Calculated properties

Formula; Method; Remark; Reaction threshold energy from thermochemistry at 0 K [eV]
gas-phase dissociative electron attachment e⁻ + Ga(NHMe)3 → Ga(NHMe)2 + NHMe⁻; CCSD(T)//ωB97X-D3(BJ); not checked against measurements; 3.16